DFT results

Q: What does Pollmann-Büttner model on r²SCAN+rVV10, with the ions' screening give for B1 SrO?
A: The binding energy of the direct exciton with the ions' screening is 0.1435 eV and the radius of the direct exciton with the ions' screening is 5.2 Å.

Q: What does Pollmann-Büttner model on r²SCAN, with the ions' screening give for KGe2H in P3m1?
A: The binding energy of the direct exciton with the ions' screening is 0.007 eV and the radius of the direct exciton with the ions' screening is 86.4 Å.

Q: What does Pollmann-Büttner model on r²SCAN+rVV10, with the ions' screening give for Hg3Sb2Se6 in I-43m?
A: The binding energy of the direct exciton with the ions' screening is 0.0463 eV and the radius of the direct exciton with the ions' screening is 13.6 Å.

Task: estimate the Pollmann-Büttner model on r²SCAN+rVV10, with the ions' screening result for Sr$_{2}$AtIF$_{2}$ in P4mm, No. 99.
Answer: binding energy of the direct exciton with the ions' screening 0.1273 eV and radius of the direct exciton with the ions' screening 9.6 Å

Q: What does Pollmann-Büttner model on r²SCAN+rVV10, with the ions' screening give for 10H-PbI$_{2}$?
A: The binding energy of the direct exciton with the ions' screening is 0.0689 eV and the radius of the direct exciton with the ions' screening is 10.7 Å.